formula	case	method	remark	Ga–N bond length [angstrom]	r(Ga_surf–Cl_ads) [angstrom]
bare GaN(10-10)	surface Ga atom (bonded to 3 N, and to Cl of the adsorbate; level with the adsorbate-free surface's top heavy atom) beside intact adsorbed AlMe2Cl, coverage 1.01 per nm²	r2SCAN+rVV10	at best metastable, as a reacted form is lower	1.92	2.31